Simulation summary

Ga vacancy near the pseudomorphic Al0.25Ga0.75N/GaN(0001) interface, GaN side of interface 2, the N-face (000-1) of GaN facing Al0.25Ga0.75N, 1.6 Å in, 4 N neighbours; HSE06 hybrid DFT (remark: one site in one model; this method missed its lab check); optical (vertical) defect level for charge -2 → -3, referenced to the valence band edge of GaN 2.93 eV; Franck-Condon relaxation energy in charge state -3 after the vertical transition from -2 0.70 eV; optical (vertical) defect level for charge -3 → -2, referenced to the valence band edge of GaN 1.67 eV; Franck-Condon relaxation energy in charge state -2 after the vertical transition from -3 0.55 eV; 1D configuration coordinate offset ΔQ, charge states -2/-3 1.8 amu^½ Å